Computed values

B7As3Sb4 (R3) / PET-MAD-S 1.6 (machine-learned potential) / C44: 88.91 GPa / Poisson's ratio from the Hill-averaged bulk and shear moduli: 0.171 / empirical Vickers hardness estimate: 14.82 GPa / longitudinal wave velocity of the polycrystalline aggregate: 6.518 km/s / polycrystalline transverse sound velocity: 4.107 km/s / elastic Debye temperature θD: 533.5 K
SrPd3Li2 (P6/mmm, no. 191) / PET-OMat-S (machine-learned potential) / C44: 22.65 GPa / Poisson's ratio from the Hill-averaged bulk and shear moduli: 0.293 / longitudinal wave velocity of the polycrystalline aggregate: 4.030 km/s / polycrystalline transverse sound velocity: 2.180 km/s / elastic Debye temperature θD: 275.9 K